Calculations on Ca2Zr2BiSb (P4mm) with r2SCAN+rVV10 (remark: metallic, and in good metals electrons carry most of the heat) yield a ratio of bulk to shear moduli (K/G) of 1.69, a longitudinal elastic wave velocity (vl) of 4.32 km s⁻¹, a transverse elastic wave velocity vt of 2.48 km s⁻¹, a Debye-averaged speed of sound of 2.75 km s⁻¹, a Debye temp. of 273 K and a minimum lattice thermal conductivity κ_min of 0.57 W/m-K.
With r2SCAN, we obtain for Co1 Ir1 Rh6 (P4/mmm) (remark: metallic, and in good metals electrons carry most of the heat) a ratio of bulk to shear moduli (K/G) of 1.74, a longitudinal elastic wave velocity (vl) of 6.04 km s⁻¹, a transverse elastic wave velocity vt of 3.45 km s⁻¹, a Debye-averaged speed of sound of 3.83 km s⁻¹, a Debye temp. of 479 K and a minimum lattice thermal conductivity κ_min of 1.3 W/m-K.